regular bond between two silicon atoms near the Si(001)/SiO₂ interface, 1.6 Å into the Si from interface 2, at a site bonded to 1 O + 3 Si, Fermi level at the VBM of Si / HISS (remark: one site in one model; not checked against measurements) / E_form in charge state q = 0, referenced to the as-built neutral configuration 0.00 eV